At the r²SCAN level, Cu2Zn2Ga (space group No. 12) shows an absorptive part of the interband relative permittivity at 3 eV of 8.9 and an absorptive part of the interband relative permittivity at 5 eV of 6.9.
According to r²SCAN, Fe6Zn2Ga (space group No. 12) has a minimum Fe–Fe interatomic distance of 2.43 angstrom, a nearest-neighbour Fe–Ga distance of 2.54 angstrom and a nearest-neighbour Fe–Zn distance of 2.54 angstrom.
According to r²SCAN, CuGaAl2 (space group P4/mmm) has an absorptive part of the interband relative permittivity at 0.5 eV of 49, an absorptive part of the interband relative permittivity at 0.75 eV of 34, an absorptive part of the interband relative permittivity at 1 eV of 51, an absorptive part of the interband relative permittivity at 1.25 eV of 69, an absorptive part of the interband relative permittivity at 1.5 eV of 41 and an absorptive part of the interband relative permittivity at 2 eV of 30.
According to r²SCAN, BaCu2Zn5 (space group Immm) has a mean atomic volume of 18.4 Å³ per atom.